orthorhombic antipolar ZrO2 (space group No. 61, Pbca) containing magnesium on 9.38% of its cation sites and charge-balancing oxygen vacancies on 4.69% of its O sites (fully relaxed, single Zr29Mg3O61 SQS) was studied in PBEsol (remark: not checked against measurements), where its calculated bandgap energy (counting any defect levels) equals 3.7 eV.
AlMe2(OiPr) adsorbed on α-cristobalite SiO2(101) with 2.4 OSiMe3 and 2.4 OH per nm² (coverage 0.61 per nm², intact) was studied in rev-vdW-DF2//r²SCAN+rVV10 (remark: not checked against measurements; distant slab atoms move, so it may depend on the cell's size; one of several forms of this termination; counts from the monomer, though the vapour can be largely dimers), where its energy of adsorption, negative when adsorption is favorable equals -0.86 eV.
[VO(C2H3O2)(OH)2(H2O)] in water (octahedral, singlet, ligand bound by 2 carboxyl O; ligand, in any protonation state: acetate) was studied in ωB97M-V/SMD//B3LYP-D4 with 12 explicit outer waters, where its total outer-water charge (IAO) equals 0.08 e.
Within r²SCAN+rVV10, the reaction H(g) + H* → H2(g) (abstraction by a radical) at a surface Si atom on H/Si(001)-(2×1) with ε∥ = −1.5% (lateral cell area of 2.29 nm²) (remark: this method missed its lab check on barriers; no saddle was found) is found to have an activation barrier relative to the start of the reaction pathway of 0.00 eV.